Simulation summary

Task: estimate the PBEsol at r2SCAN's lattice result for B replacing Mg in MgO (Fm$\bar{3}$m, no. 225) (charge +1, C3v symmetry).
Answer: mean B–O distance (defect B to 3 O neighbours) 1.414 angstrom